According to DD-PBE0 on HSE06 geometries, Sb on N's site in wurtzite GaN [P63mc] (charge +2, spin 1, about C1 symmetry, nucleus: Ga with 3 N at 1.89 to 1.90 Å and 1 Sb at 2.51 Å, 2.51 Å from the atom with the most spin) (remark: the ground state is unsure; the isotropic part lacks core polarization) has an isotropic ⁶⁹Ga hyperfine coupling a of -55.1 MHz and an axial ⁶⁹Ga hyperfine coupling b (A∥ = a + 2b) of 18.9 MHz.